Task: estimate the r2SCAN meta-GGA result for full-Heusler Ru2TiSi.
Answer: volume 13.2 Å³/atom

Task: estimate the r2SCAN meta-GGA result for La3IrAl3Ge2 (P-62m, #189).
Answer: volume 22.6 Å³/atom

Task: estimate the r2SCAN+U result for SnMo5O8 (P21/c).
Answer: volume 13.1 Å³/atom

Task: estimate the r2SCAN+U result for MnTi(SO4)3 (R3c).
Answer: volume 13.8 Å³/atom

Q: What does r2SCAN meta-GGA give for Mg3Rh2 (I4/mmm, #139)?
A: The volume is 15.9 Å³/atom.

Q: What does r2SCAN meta-GGA give for GaCr2Ti2S8 (Imm2, #44)?
A: The volume is 18.9 Å³/atom.

Q: What does r2SCAN meta-GGA give for La2MnC4 (Ibam, #72)?
A: The volume is 15.8 Å³/atom.

Q: What does r2SCAN meta-GGA give for Ba6MgPd (Amm2, #38)?
A: The volume is 52.5 Å³/atom.